Compound & Space group & Case & Method & Remark & Result \\
\hline
tungsten phosphide (WP$_{2}$) & Cmc2$_{1}$, No. 36 & +2.4% biaxial (001) strain at constant perpendicular cell length & GGA-PBE & - & nearest-neighbor distance averaged over all atoms 2.307 Å; shortest center-to-vertex distance in the W coordination polyhedron 2.534 Å; maximum first-shell W–neighbour separation r$_{max}$ 2.573 Å \\
MnCo intermetallic & P4/mmm, No. 123 & lattice fixed to that of MnPd & GGA-PBEsol & - & nearest-neighbor distance averaged over all atoms 2.676 Å; average distance from the Co site to its 12 nearest neighbors 2.706 Å \\
ZrGeO$_{4}$ & P4/mmm, No. 123 & lattice fixed to that of ZrNbO$_{4}$ & GGA-PBEsol & - & nearest-neighbor distance averaged over all atoms 2.150 Å; average distance from the Ge site to its 8 nearest neighbors 2.141 Å \\
D019 Ti3Sn & P63/mmc & +4.5% shear strain between [11-20] and [0001] & GGA-PBEsol & - & nearest-neighbor distance averaged over all atoms 2.808 Å; shortest center-to-vertex distance in the Ti coordination polyhedron 2.776 Å; maximum first-shell Ti–neighbour separation r$_{max}$ 2.975 Å \\
WMoSTe3 & Imm2 & -3% biaxial strain in the (010) plane, other dimensions held & rev-vdW-DF2 & - & nearest-neighbor distance averaged over all atoms 2.613 Å; shortest center-to-vertex distance in the W coordination polyhedron 2.711 Å; maximum first-shell W–neighbour separation r$_{max}$ 2.721 Å \\
yttrium scandium oxide (YScO$_{3}$) & P3m1, No. 156 & lattice fixed to that of LaScO$_{3}$ & GGA-PBEsol & - & nearest-neighbor distance averaged over all atoms 2.181 Å; average distance from the Y site to its 6 nearest neighbors 2.361 Å \\
HfTaNbN3 & Cm & +2.25% shear strain between [001] and [010] & GGA-PBE & - & nearest-neighbor distance averaged over all atoms 2.199 Å; shortest center-to-vertex distance in the Hf coordination polyhedron 2.211 Å; maximum first-shell Hf–neighbour separation r$_{max}$ 2.273 Å \\
Mn2STe & R3m & +0.75% shear strain between [0001] and [11-20] & GGA-PBE & - & nearest-neighbor distance averaged over all atoms 2.496 Å; shortest center-to-vertex distance in the S coordination polyhedron 2.400 Å; maximum first-shell S–neighbour separation r$_{max}$ 2.488 Å \\
Ga$_{3}$AlP$_{3}$Sb & Pmm2, No. 25 & lattice fixed to that of Ga$_{3}$AlAs$_{3}$Sb & r²SCAN & - & nearest-neighbor distance averaged over all atoms 2.485 Å; average distance from the P site to its 4 nearest neighbors 2.463 Å \\
platinum palladium silicide (Pt$_{3}$PdSi$_{4}$) & Pm, No. 6 & +3.6% biaxial (100) strain at constant perpendicular cell length & GGA-PBEsol & - & nearest-neighbor distance averaged over all atoms 2.442 Å; shortest center-to-vertex distance in the Pd coordination polyhedron 2.443 Å; maximum first-shell Pd–neighbour separation r$_{max}$ 3.022 Å \\
zirconium chloride (ZrCl$_{4}$) & P2/c, No. 13 & - & PBE+D3(BJ) & doubtful & nearest-neighbor distance averaged over all atoms 2.395 Å \\
SnCdSeTe & R3m, No. 160 & lattice fixed to that of SnZnSeTe & GGA-PBEsol & - & nearest-neighbor distance averaged over all atoms 2.840 Å; average distance from the Cd site to its 6 nearest neighbors 2.849 Å \\
Ga$_{5}$As$_{4}$Sb & Imm2, No. 44 & +1.5% biaxial (010) strain at constant perpendicular cell length & GGA-PBEsol & - & nearest-neighbor distance averaged over all atoms 2.486 Å; shortest center-to-vertex distance in the As coordination polyhedron 2.467 Å; maximum first-shell As–neighbour separation r$_{max}$ 2.506 Å \\
hafnium cobalt platinum silicide (HfCoPt$_{2}$Si$_{4}$) & Pm, No. 6 & lattice fixed to that of HfCoNi$_{2}$Si$_{4}$ & GGA-PBEsol & - & nearest-neighbor distance averaged over all atoms 2.326 Å; first-shell ⟨d⟩ at the Pt site 2.612 Å \\
titanium tungsten oxide (TiWO$_{5}$) & I4mm, No. 107 & lattice fixed to that of HfWO$_{5}$ & GGA-PBE & - & nearest-neighbor distance averaged over all atoms 1.908 Å; average distance from the Ti site to its 5 nearest neighbors 1.982 Å \\
gallium aluminum nitride (Ga$_{3}$AlN$_{4}$) & Pmc2$_{1}$, No. 26 & +3% strain along [100], no Poisson relaxation & GGA-PBE & - & nearest-neighbor distance averaged over all atoms 1.952 Å; shortest center-to-vertex distance in the N coordination polyhedron 1.912 Å; maximum first-shell N–neighbour separation r$_{max}$ 2.002 Å \\